LiRhO2(10-14) (R-3m) covered by CdSiAs2(101) (I-42d) by r2SCAN+rVV10 with HSE06 band edges → Ev(CdSiAs2) - Ev(LiRhO2) 0.75 eV, Ec(CdSiAs2) - Ec(LiRhO2) -1.18 eV
MgIn2S4(100) (Fd-3m) covered by ZnSe(100) (F-43m) by r2SCAN+rVV10 with HSE06 band edges → Ev(ZnSe) - Ev(MgIn2S4) 0.73 eV, Ec(ZnSe) - Ec(MgIn2S4) 0.35 eV
Ga2O3(0001) (R-3c) covered by HfSe2(0001) (P-3m1) by r2SCAN+rVV10 with HSE06 band edges → Ev(HfSe2) - Ev(Ga2O3) 1.41 eV, Ec(HfSe2) - Ec(Ga2O3) -2.23 eV
AgAlTe2(103) (I-42d) covered by Cu2ZnSiS4(010) (Pmn21) by r2SCAN+rVV10 with HSE06 band edges → Ev(Cu2ZnSiS4) - Ev(AgAlTe2) -0.33 eV, Ec(Cu2ZnSiS4) - Ec(AgAlTe2) 0.41 eV
Y2Si2O7(010) (C2/m) covered by PbTe(110) (Fm-3m) by r2SCAN+rVV10 with HSE06 band edges → Ev(PbTe) - Ev(Y2Si2O7) 3.09 eV
InGaSb2(001) (P-4m2) [zincblende (100)] covered by HgCdTe2(001) (P-4m2) [zincblende (100)], fit 2 by r2SCAN+rVV10 with HSE06 band edges (remark: not checked against measurements) → Ev(HgCdTe2) - Ev(InGaSb2) -0.37 eV, Ec(HgCdTe2) - Ec(InGaSb2) -0.05 eV
BaSiN2(010) (Cmce) covered by BP(110) (F-43m) by r2SCAN+rVV10 with HSE06 band edges → Ev(BP) - Ev(BaSiN2) -0.66 eV, Ec(BP) - Ec(BaSiN2) -2.85 eV
I-42d AgAlTe2(110) on I41/amd ZrSiO4(110) by r2SCAN+rVV10 with HSE06 band edges → Ev(AgAlTe2) - Ev(ZrSiO4) 4.04 eV, Ec(AgAlTe2) - Ec(ZrSiO4) -0.48 eV
P-1 Nb2Se9(001) on Pnma Cs2S(001) by r2SCAN+rVV10 with HSE06 band edges → Ev(Nb2Se9) - Ev(Cs2S) -0.55 eV, Ec(Nb2Se9) - Ec(Cs2S) -2.28 eV
P-4m2 InGaP2(112) [zincblende (110)] on F-43m AlAs(110) by r2SCAN+rVV10 (remark: not checked against measurements) → Ev(InGaP2) - Ev(AlAs) 0.20 eV, Ec(InGaP2) - Ec(AlAs) -0.09 eV
LaCuO2(01-12) (R-3m) covered by MoO3(100) (Pnma) by r2SCAN+rVV10 with HSE06 band edges → Ev(MoO3) - Ev(LaCuO2) -2.30 eV, Ec(MoO3) - Ec(LaCuO2) -2.92 eV
P-3m1 Ge2Sb2Te5(0001) on I4/mmm Ba4As2O(001) by r2SCAN+rVV10 with HSE06 band edges → Ev(Ge2Sb2Te5) - Ev(Ba4As2O) 0.02 eV, Ec(Ge2Sb2Te5) - Ec(Ba4As2O) -0.78 eV
AgAlTe2(101) (I-42d) covered by AgGaTe2(101) (I-42d), fit 2 by HSE06 (remark: not checked against measurements) → Ev(AgGaTe2) - Ev(AgAlTe2) 0.23 eV, Ec(AgGaTe2) - Ec(AgAlTe2) -0.67 eV
GaSb(100) (F-43m) covered by CuI(100) (F-43m), fit 2 by r2SCAN+rVV10 with dielectric-dependent hybrid r2SCAN band edges (remark: not checked against measurements) → Ev(CuI) - Ev(GaSb) -0.46 eV, Ec(CuI) - Ec(GaSb) 1.90 eV
ZnGa2O4(110) (Fd-3m) covered by BAs(110) (F-43m) by r2SCAN+rVV10 with HSE06 band edges → Ev(BAs) - Ev(ZnGa2O4) 3.30 eV, Ec(BAs) - Ec(ZnGa2O4) 0.64 eV
TiO2(101) (I41/amd) covered by P(010) (Cmce) by r2SCAN+rVV10 with HSE06 band edges → Ev(P) - Ev(TiO2) 3.38 eV, Ec(P) - Ec(TiO2) 0.18 eV
F-43m CuBr(100) on F-43m BeTe(100), fit 2 by r2SCAN+rVV10 (remark: not checked against measurements) → Ev(CuBr) - Ev(BeTe) 0.53 eV, Ec(CuBr) - Ec(BeTe) -0.64 eV
ZnSnAs2(100) (I-42d) covered by MgGeP2(001) (I-42d) by r2SCAN+rVV10 with dielectric-dependent hybrid r2SCAN band edges (remark: not checked against measurements) → Ev(MgGeP2) - Ev(ZnSnAs2) -0.87 eV, Ec(MgGeP2) - Ec(ZnSnAs2) 0.77 eV
ZnSnAs2(110) (I-42d) covered by ZnSnP2(110) (I-42d) by r2SCAN+rVV10 (remark: not checked against measurements) → Ev(ZnSnP2) - Ev(ZnSnAs2) -0.39 eV, Ec(ZnSnP2) - Ec(ZnSnAs2) 0.63 eV
GaN(110) (F-43m) covered by AlGaAs2(112) (P-4m2) [zincblende (110)] by r2SCAN+rVV10 with HSE06 band edges → Ev(AlGaAs2) - Ev(GaN) 1.53 eV, Ec(AlGaAs2) - Ec(GaN) 0.28 eV
AgInTe2(110) (I-42d) covered by CdZnTe2(100) (P-4m2) [zincblende (110)] by r2SCAN+rVV10 (remark: not checked against measurements) → Ev(CdZnTe2) - Ev(AgInTe2) -0.22 eV, Ec(CdZnTe2) - Ec(AgInTe2) 0.51 eV
BaZrO3(100) (Pm-3m) covered by AlGaAs2(100) (P-4m2) [zincblende (110)] by r2SCAN+rVV10 with HSE06 band edges → Ev(AlGaAs2) - Ev(BaZrO3) 2.87 eV, Ec(AlGaAs2) - Ec(BaZrO3) -0.06 eV
P63/mmc MgMoN2(0001) on I41/amd TbPO4(110) by r2SCAN+rVV10 with HSE06 band edges (remark: 4f levels left out) → Ev(MgMoN2) - Ev(TbPO4) 6.79 eV, Ec(MgMoN2) - Ec(TbPO4) 0.16 eV
P3121 Te(10-10) on Pnma Sn2S3(001) by r2SCAN+rVV10 with HSE06 band edges → Ev(Te) - Ev(Sn2S3) 0.87 eV, Ec(Te) - Ec(Sn2S3) 0.06 eV